Simulation summary

PBEsol predicts that ordered Hf0.5Zr0.5Se2 (No. 166) (biaxial ε_∥ = -0.5%, (0001) plane) has an average volume per atom of 20.9 Å3/atom.
PBEsol predicts that NiAg (P4/mmm) has an average volume per atom of 13.5 Å3/atom.